W vacancy (V_W) close to the interface between h-BN and the underlying monolayer WSe2, 3.2 Å into the monolayer WSe2 from interface 2, at a site bonded to 6 Se, Fermi level at the VBM of monolayer WSe2, against bcc W | HSE06+D3(BJ) (remark: one site in one model; includes a wider rearrangement of the stack; the carrier is trapped on other atoms nearby; not converged with the cell's size; a hybrid's energy for a metal is a doubtful reference; not checked against measurements) | formation energy of the defect with charge q = -1: 6.81 eV | formation energy of the defect with charge q = -2: 8.03 eV | formation energy of the defect with charge q = -3: 9.92 eV
La/H co-substituted polar orthorhombic HfO2, La at 3.12% of the cation sublattice and H at 1.56% of the anion sublattice, stress-free, one quasi-random Hf31LaO63H cell, single domain, axis 1 the long one and 3 along the polarization as counted from fluorite | GGA-PBEsol (remark: not checked against measurements) | stiffness matrix element C44: 90 GPa | stiffness matrix element C55: 88 GPa | stiffness matrix element C66: 126 GPa
sinoite (disilicon dinitride oxide), Fe_Si center, net spin 5 μB at charge -1 and 4 μB at charge -2 | HISS (remark: such barriers missed their lab check, and real ones can be far lower) | classical activation energy for electron capture at charge -1, from the CC diagram: 0.97 eV | Marcus activation energy for electron capture by the defect in charge state -1: 0.83 eV
fluorine substituting for oxygen in amorphous gallium zinc oxide with Ga:Zn = 1:1, charge -1, as a fluoride ion, with two electrons trapped near it, with F bonded to Ga at 1.95 Å, Zn at 2.09 Å, Zn at 2.11 Å | r2SCAN meta-GGA (remark: a learned potential made the glass) | highest harmonic wavenumber of the defect with the host atoms frozen: 392 cm-1 | Bader effective charge of that F: -0.81 e
α-cristobalite SiO2(101) slab with single (Q3) silanols at a coverage of 4.9 nm⁻², surface O atom (bonded to Si, and to P of the adsorbate; 0.1 Å above the adsorbate-free surface's top heavy atom) beside the adsorbed product of the step O-H* + PO(OMe)3 → O-PO(OMe)2* + MeOH, coverage 0.61 per nm² | r2SCAN on r2SCAN+rVV10 geometries (remark: the product may have lower forms) | ground-state Bader charge of O: -1.59 e | QTAIM charge of O in the presence of the core hole, including the hole's charge: -0.90 e
InF3 (01-12), reaction In* + 3 F* + 2 Htfac(g) → In vacancy + InF(tfac)2(g) + 2 HF(g) (tfac = trifluoroacetylacetonate) at a top In atom (originally bonded to 6 F), 1.17 nm² cell | rev-vdW-DF2//r2SCAN+rVV10 (remark: r2SCAN+rVV10 missed its lab check on which materials etch) | energy of the overall reaction per atom removed: 3.30 eV
elementary step Al(CH3)2ClI(ads) + ZrI3(ads) → Zr(CH3)I3(ads) + Al(CH3)ClI(ads) on Al-terminated D0_23 ZrAl3(110) | r2SCAN+rVV10//rev-vdW-DF2 (remark: the same calculation in rev-vdW-DF2 missed its lab check; the barrier may be too low, as DFT didn't follow the whole path) | activation energy Ea (reference: reactants adsorbed separately): 0.97 eV
a shorted capacitor of polar (Pca21) Hf0.5Zr0.5O2 (001) between O-ended RuO2(100) electrodes, 8 cation planes thick, ordered alloy, rutile RuO2 strained to fit the film, abrupt single-domain model, polarization counted from cubic fluorite, with 1/2 O removed and 1/2 F added for each outermost cation at its top interface, polarized away from the top interface | TASK on r2SCAN+rVV10 geometries (remark: not checked against measurements; sensitive to spin; sensitive to spin in the reference capacitor; the reference film became distorted at an interface) | shift in the top-electrode electron injection barrier, referenced to the stoichiometric interface: -0.61 eV
MoSi2 (molybdenum disilicide) [I4/mmm], 0.2 at.% excess Mo | PBEsol + transition-state theory with r2SCAN vibrations (remark: the same calculation in r2SCAN missed its lab check on diffusion in compounds; may not be converged with the cell's size; a lower path may exist) | Ea of the formula-unit net-transport diffusivity (not tracer) at 300 °C, ⊥ c: 1.56 eV | base-10 logarithm of the in-plane (basal) formula-unit diffusion coefficient for net, non-tracer transport, in cm²/s, at 100 °C: -24.2 | base-10 logarithm of the in-plane (basal) formula-unit diffusion coefficient for net, non-tracer transport, in cm²/s, at 300 °C: -16.8 | base-10 logarithm of the in-plane (basal) formula-unit diffusion coefficient for net, non-tracer transport, in cm²/s, at 400 °C: -14.7
amorphous In-Zn oxide (In:Zn = 1:5), Zn atom (bonded to 4 O at 1.93 to 2.04 Å) (the lower in coupling of 2 such), defect-free, quenched sample 6 | r2SCAN meta-GGA (remark: such values missed their lab check; a learned potential made the glass) | C_Q(⁶⁷Zn): -20.4 MHz | EFG tensor asymmetry: 0.22
gaseous SiH2I2, name: diiodosilane | G0W0@ωB97X-D3(BJ)//ωB97X-D3(BJ) (remark: not checked against measurements) | binding energy of the occupied level numbered 8 from the HOMO, degenerate sets counted once: 21.2 eV | binding energy of the occupied level numbered 9 from the HOMO, degenerate sets counted once: 22.2 eV
polar orthorhombic (Pca21) Hf0.5Zr0.5O2 with Ce on 12.5% of the cation sites, clamped to the polar phase's (001) plane at +2% biaxial strain, in its own lowest orientation, one quasi-random Hf14Zr14Ce4O64 cell | DFT-LDA (remark: not checked against measurements) | shortest lattice parameter of the pseudocubic cell: 4.982 angstrom | bpc (apc ≤ bpc ≤ cpc): 5.151 angstrom | longest pseudocubic axis: 5.335 angstrom
zincite (zinc oxide), Li_Zn-Al_Zn pair, charge 0, Cs symmetry, local vibrational mode: the highest of 10, mainly a stretch of O-Al | HSE06 at r2SCAN's lattice (remark: its lab check passed, but had no case like this) | harmonic frequency: 744 cm-1
hydroxylated monoclinic ZrO2(-111), with 4.5 bridging OH per nm², surface Zr atom (bonded to 6 O, and to O of the adsorbate; 1.6 Å below the adsorbate-free surface's top heavy atom; one of 2 alike) beside intact adsorbed Si(OEt)4, coverage 0.75 per nm² | r2SCAN on r2SCAN+rVV10 geometries (remark: a bond of the surface opens) | ground-state Bader charge of Zr: 2.66 e | QTAIM charge of Zr in the presence of the core hole, including the hole's charge: 2.72 e | initial-state Zr 3d5/2 CLS range over like atoms (max − min): 0.24 eV
alpha-Al2O3 [R-3c], Ca on Al's site next to La on Al's site, charge -1, atom: Al with 6 O at 1.78 to 2.04 Å, 3.0 Å from the defect | r2SCAN ΔSCF (remark: such values missed their lab check, which had only other elements) | Al 2p BE shift vs. pristine crystal: -0.62 eV | initial-state Al 2p binding-energy shift with respect to the pristine crystal: -0.58 eV | final-state relaxation contribution to the Al 2p BE shift from the perfect-lattice value: -0.04 eV
amorphous In-Ga-Zn-O (In:Ga:Zn = 1:2:1), O atom (neighbours Ga at 1.81 Å (which has 4 O), Zn at 1.87 Å (3 O), In at 2.08 Å (5 O); 2.71 Å from the defect) at an O vacancy (charge 0; the missing O was bonded to 1 In, 1 Ga and 1 Zn; nearest metals Ga at 1.7 Å, In at 1.8 Å, Zn at 1.9 Å, Ga at 3.7 Å and In at 4.0 Å), 1 eV broadening, energy scale calibrated to ZnO's measured peak | r2SCAN with half a core hole (remark: not checked against measurements; a learned potential made the glass) | O K-edge absorption cross section at the 1st of 4 peaks: 0.78 Mb | σ_peak (O K-edge, 2nd of 4 peaks): 0.83 Mb | σ_peak (O K-edge XAS, peak 3 of 4): 0.97 Mb | oxygen K-edge X-ray absorption cross section at peak 4 of 4: 0.56 Mb
PH3* → PH2* + H* on the Al-terminated NiAl(100) surface | r2SCAN+rVV10//rev-vdW-DF2 (remark: not checked against measurements) | ΔE_rxn (species adsorbed separately): -1.34 eV
Aurivillius-phase SrBi2Ta2O9 [Cmc21], Si on Sr's site | DD-RSH-CAM | r_min(Si–O), charge state q = +2: 1.64 angstrom | distance of the Si atom from the lattice site, charge +2: 1.07 angstrom | r_min(Si–O), charge state q = 0: 1.76 angstrom | distance of the Si atom from the lattice site, charge 0: 0.82 angstrom
W substituting for Co at the coincidence interface of Si-terminated CoSi2(111) with Ru(0001), one solute atom per 0.86 nm², matched at 7:13 surface cells, rotated by 5.2°, Ru strained by 2% and 2% | GGA-PBEsol (remark: the same calculation in r2SCAN missed its lab check; an idealized interface, with no sites tried inside the Ru; the conductor would break within itself first) | effect of solute on work of separation, per solute atom, Rice-Wang (positive = cohesion-enhancing, negative = embrittling), CoSi2-side fracture surface carrying the solute: 1.29 eV
the reaction Cu(P(CH3)3)(acac)* → Cu(acac)* + P(CH3)3* on Al-terminated θ-CuAl2(001) precovered with 5.5 C2H5 per nm², 1.83 nm² cell, acac: acetylacetonate | r2SCAN+rVV10//rev-vdW-DF2 (remark: the same calculation in rev-vdW-DF2 missed its lab check on clean surfaces' barriers; the surface itself rearranges; the layer rearranges into a higher form than its reference, and a lower one may exist; a lower path, on which other bonds change too, may exist; any barrier to entering the layer is left out) | Ea,app (from the gas-phase reactant): -0.69 eV
free-standing (100) slab of tetragonal (P42/nmc) Hf0.5Zr0.5O2 with 8 cation layers, indexed on a 3.6 × 3.6 × 5.2 Å cell, Hf and Zr in alternate planes, with 1 NH3 taken up on each face per 37 Å² cell | one-shot HSE06 on r2SCAN+rVV10 orbitals and geometries (remark: not checked against measurements; it may have no barrier to the lower form; sensitive to the arrangement of H; only metastable; the k-mesh can miss a band edge) | electron affinity measured from the bulk EC to the mean of the two surface vacuum levels: 1.02 eV
substitutionally Al-doped w-CdSe (P6₃mc), Al_Cd at 2.78% site fraction of the Cd sublattice, 4.9×10²⁰ cm⁻³, periodic array of neutral dopants, at the undoped r2SCAN+rVV10 lattice, no spin-orbit coupling | r2SCAN meta-GGA (remark: not checked against measurements) | Fermi energy measured from the bottom of the conduction band for rigid filling of the undoped host bands with as many electrons: 1.096 eV | density of states at the Fermi energy for a rigid-band model of the pristine host with equal electron density: 1.1e+21 per eV per cm³
gas-phase dissociation Sn(OH)(iPr-amd) → Sn(iPr-amd) + OH, iPr-amd: N,N'-diisopropylacetamidinato | ωB97M-V//ωB97X-D3(BJ) (remark: not checked against measurements) | D_0: 3.94 eV
As dangling bond (backed by two Ga and one As) with added F near the interface of Al2O3 on As-terminated GaAs(001), 1.2 Å into the GaAs from interface 2, the lower As-terminated (001) face of GaAs against Al2O3 | HISS (remark: one site in one model; shallow levels aren't counted; a lower structure may be missing; the passivant doesn't stay bonded at the defect; the defect moves or rebonds away from this site; its depth differs with its charge) | stable charge state at the VBM of GaAs: 0.00 e | q (EF at GaAs CBM): -2 e
2H-aluminum nitride, V_N-Ca_Al pair, charge +1, spin 1/2, about Cs symmetry, nucleus: Al with 3 N at 1.82 to 1.85 Å, with the most spin, mean of 2 alike | HSE06 hybrid DFT (remark: the isotropic part lacks core polarization) | aluminum-27 A-tensor principal value closest to zero: 67.9 MHz | ²⁷Al principal hyperfine constant Aii (middle in magnitude): 68.4 MHz | largest-magnitude principal value of the ²⁷Al hyperfine tensor: 117 MHz
Si in the Σ19 (331)[1-10] symmetrical tilt grain boundary of fcc Al, substituting for Al, 2.88 solute atoms per nm² | r2SCAN + Landauer transport (remark: this method missed its lab check on pure metals' clean boundaries; may not be converged) | additional specific resistance due to the solute: 0.010 fΩ m² | specific resistance (resistance × area): 0.384 fΩ m² | ⟨R⟩, average electron reflection probability: 34.5 % | Landauer conductance per unit cross-sectional area: 0.8996 ×10¹⁵ S/m²
α-AlF3(01-12) plus one AlF3 unit, reaction Al* + F* + NH3(g) → Al(NH2)* + HF(g) at the added Al atom (originally bonded to 5 F), 1.92 nm² cell | HSE06-D3(BJ)//r2SCAN+rVV10 (remark: not checked against measurements) | reaction energy ΔE for taking up the ligand: 0.24 eV
amorphous HfO2 with 6.7 OH per nm², band of the skeletal bend at Hf bonded to six O (mixed with the skeletal bend at Hf bonded to Cl and six O; antisymmetric Hf-O stretch of OH bonded to two Hf; one mode per cell) at the reacting site after the step O-H* + O-HfCl3* → (O)2HfCl2* + HCl (earlier: HfCl4 binds at O-H and loses Cl as HCl), 1.2 nm² cell | rev-vdW-DF2 (remark: such values missed their lab check in r2SCAN+rVV10; one small patch, and a learned potential made the glass; the product may have lower forms; less sure, as it couples to atoms that were held) | harmonic vibrational frequency: 383 cm-1
germanium vacancy close to the Ge(001)/SiO2 interface, 3.4 Å into the Ge from interface 1, at a site bonded to 4 Ge | TASK (remark: one site in one model; one charge is only metastable; not converged with the cell's size; the same calculation in HSE06 missed its lab check) | (-2/-3) charge transition level above the Ge VBM: 0.79 eV | (-3/-4) charge transition level above the Ge VBM: 1.12 eV
Ir(111), with a quarter layer of O in fcc hollows (2×2), band of the bend of CH bonded to two C and Ru (mixed with the twist of CH2 bonded to two C; C-C stretch of CH bonded to two C and Ru; the 3rd highest in wavenumber of 6 such; 5 modes per cell) at the reacting site after the step Ru(EtCp)2 → C14H17Ru* + H* (Ru(EtCp)2 dissociates at a C-H bond of an ethyl's CH3), 1.0 nm² cell | GGA-PBEsol (remark: such values missed their lab check in r2SCAN+rVV10; the product may have lower forms) | intensity-weighted average harmonic wavenumber: 1201 cm-1
hydrogen interstitial near the heterointerface of an amorphous La2O3 film on amorphous SiO2, 4.0 Å into the amorphous La2O3 from interface 1, bonded to 1 La + 1 O at charge +1, bonded to 3 La at charge -1, Fermi level at the VBM of amorphous La2O3, against H2 molecules | HSE06 hybrid DFT (remark: one site in one model; includes a wider rearrangement of the stack; not checked against measurements) | formation energy of the defect with charge q = -1: 3.37 eV
InGaZnO4 (IGZO) [P2/m], W_Ga center, Ga and Zn ordered in rows, charge +1, spin 1, about Cs symmetry, nucleus: W with 5 O at 1.88 to 2.14 Å, part of the defect and with the most spin | PBEsol on HSE06 geometries | Voronoi spin population of the atom: 1.101 electrons